crystal  symmetry  system  method  remark  result
In$_{2}$Sc$_{2}$YN$_{5}$  C2/m  (1 0 0) surface plane, film thickness 14.0 Å  DFT (PBEsol)  -  mean distance to the nearest neighbour 2.199 Å; distance between the film's outermost nuclei 12.70 Å; shortest distance between two atoms 2.014 Å
ordered Ga$_{0.5}$Al$_{0.5}$P  P3m1  -  SCAN  doubtful: it includes the strain energy of another functional's geometry  formation energy -0.59 eV/atom